Simulation summary

With r²SCAN+SOC, we obtain for CaIrP in I4₁md, No. 109 a density of states within about 0.2 eV of the Fermi level of 0.368 states/eV per atom.
Calculations on a (112̄0) slab of B₄YZr in P6/mmm, No. 191 (film 9.6 angstroms in thickness) with HSEsol yield a density of states within about 0.2 eV of the Fermi level of 0.259 states/eV per atom.
Calculations on a (110) slab of Hf₄RhZr in P4/mmm, No. 123 (film 9.1 angstroms in thickness) with rMS-RPBEl yield a density of states within about 0.2 eV of the Fermi level of 1.051 states/eV per atom.
Calculations on Au₂BiCu₂Sn in I4mm, No. 107 with DFT-PBEsol yield a density of states within about 0.2 eV of the Fermi level of 0.312 states/eV per atom.
Calculations on a (101̄0) thin film of CoSn (thickness: approx. 10 Å) with BEEF-vdW yield a density of states within about 0.2 eV of the Fermi level of 1.353 states/eV per atom.
With optB86b-vdW, we obtain for a (110) thin film of MgPd₂Zr (thickness: approx. 9 Å) (remark: doubtful) a density of states within about 0.2 eV of the Fermi level of 0.700 states/eV per atom.
Calculations on Co₃Ga₄Mn in P4/mmm, No. 123 with DFT-HSE06 yield a density of states within about 0.2 eV of the Fermi level of 0.274 states/eV per atom, a spin polarisation near the Fermi level of -25.39 % and a largest spin moment on one atom of 3.519 μB.
With DFT-r2SCAN, we obtain for a (110) slab of GdRhSi in Pnma, No. 62 (film 7.3 angstroms in thickness) a density of states within about 0.2 eV of the Fermi level of 0.664 states/eV per atom, a spin polarisation near the Fermi level of 5.28 % and a largest spin moment on one atom of 6.915 μB.
With vdW-DF2, we obtain for body-centered cubic tantalum a density of states within about 0.2 eV of the Fermi level of 1.382 states/eV per atom and a mean Fermi velocity of 5.879 10⁵ m/s.
Calculations on Mn₂NbZr in P4/mmm, No. 123 with optPBE-vdW yield a density of states within about 0.2 eV of the Fermi level of 0.832 states/eV per atom, a mean Fermi velocity of 3.744 10⁵ m/s, a spin polarisation near the Fermi level of -18.52 % and a largest spin moment on one atom of 0.216 μB.
Calculations on a (110) slab of PdV in Pnma, No. 62 (film 3.9 angstroms in thickness) with DFT-r2SCAN (remark: doubtful: the cells may be in different spin or electronic states, so their differences needn't come from the stated change) yield a density of states within about 0.2 eV of the Fermi level of 1.092 states/eV per atom.
With DFT-r2SCAN, we obtain for a (112̄0) slab of Fe₃Ga₂ in R3̄m, No. 166 (film 8.1 angstroms in thickness) a density of states within about 0.2 eV of the Fermi level of 0.519 states/eV per atom, a spin polarisation near the Fermi level of -38.18 % and a largest spin moment on one atom of 2.846 μB.
With DFT-PBEsol, we obtain for VWGe4 in C2/m a density of states within about 0.2 eV of the Fermi level of 0.379 states/eV per atom.
With DFT-PBEsol, we obtain for a (001) slab of CsF₂ in I4/mmm, No. 139 (film 7.1 angstroms in thickness) a density of states within about 0.2 eV of the Fermi level of 1.873 states/eV per atom.
Calculations on the (10-10) surface of Y3AsS2 in P-3m1 (6.8 Å film) with DFT-PBEsol yield a density of states within about 0.2 eV of the Fermi level of 0.509 states/eV per atom.
With DFT-PBEsol, we obtain for a (100) slab of F₂Fe₂OSe₂Sr₂ in I4/mmm, No. 139 (film 6.0 angstroms in thickness) a density of states within about 0.2 eV of the Fermi level of 0.480 states/eV per atom, a spin polarisation near the Fermi level of -57.81 % and a largest spin moment on one atom of 3.052 μB.
With DFT-r2SCAN, we obtain for the (100) surface of Co2B in I4/mcm (4.9 Å film) a density of states within about 0.2 eV of the Fermi level of 0.912 states/eV per atom, a spin polarisation near the Fermi level of -74.11 % and a largest spin moment on one atom of 1.713 μB.
With GAM, we obtain for a (100) thin film of Au₄InSrZn (≈7 Å thick, Au → Pt substitution at the outermost Au sites) a density of states within about 0.2 eV of the Fermi level of 0.473 states/eV per atom.
Calculations on NbTaW₂ in P4/mmm, No. 123 with HSEsol+SOC yield a density of states within about 0.2 eV of the Fermi level of 0.646 states/eV per atom and a mean Fermi velocity of 6.780 10⁵ m/s.
With DFT (LDA), we obtain for a (001) slab of CrW in P4/nmm, No. 129 (film 6.0 angstroms in thickness) a density of states within about 0.2 eV of the Fermi level of 1.345 states/eV per atom.
With DFT-HSE06, we obtain for a (100) slab of InLaSc in P4/nmm, No. 129 (film 9.4 angstroms in thickness) (remark: doubtful: the cells may differ in a second way, such as a distortion that only some of them made, so their differences needn't come from the stated change) a density of states within about 0.2 eV of the Fermi level of 0.972 states/eV per atom.
With DFT (LDA), we obtain for a (100) slab of Ge₂NSc₂Ti₂ in I4/mmm, No. 139 (film 6.0 angstroms in thickness) a density of states within about 0.2 eV of the Fermi level of 1.051 states/eV per atom.
Calculations on Al₈Cr in I4/mmm, No. 139 with r²SCAN+SOC yield a density of states within about 0.2 eV of the Fermi level of 0.472 states/eV per atom, a largest spin moment on one atom of 3.114 μB and a largest orbital moment on one atom, in size of 0.011 μB.
Calculations on FeMn₂ in C2/m, No. 12 with DFT-r2SCAN yield a density of states within about 0.2 eV of the Fermi level of 1.084 states/eV per atom.